Calculated properties

At the LAK ΔSCF on r2SCAN geometries level, a Ga atom (with a share of the trapped electrons; neighbours O at 1.87, 1.89 and 1.93 Å; nearest metal In at 2.67 Å; 3.57 Å from the defect) at interstitial H (charge -1; as a hydroxyl; nearest metals Ga at 2.4 Å, In at 2.5 Å, Zn at 2.6 Å, In at 2.6 Å and Ga at 3.5 Å) in amorphous InGaZnO4 (cooled at 3 K/ps) (remark: not checked against measurements; a learned potential made the glass; metals trap two of the electrons, and in HSE06 such forms are almost never as stable as charge +1; includes a lasting rearrangement of the glass; without the cell's charged background, about 0.2 eV higher per unit of positive charge) shows a core-level Ga 2p binding-energy shift (relative to its element's mean in the defect-free film) of -0.30 eV.

According to LAK ΔSCF on r2SCAN geometries, a Ga atom (with a share of the trapped electrons; neighbours O at 1.81, 1.93 and 1.95 Å; nearest metal Ga at 2.42 Å; 1.34 Å from the defect) at an O vacancy (charge 0; the missing O was bonded to 3 Ga; nearest metals Ga at 1.3 Å, Ga at 1.8 Å, Ga at 1.9 Å, Ga at 3.2 Å and Ga at 3.4 Å) in amorphous-phase Ga2O3 (remark: not checked against measurements; a learned potential made the glass; includes a lasting rearrangement of the glass) has a core-level Ga 2p binding-energy shift (relative to its element's mean in the defect-free film) of -0.47 eV.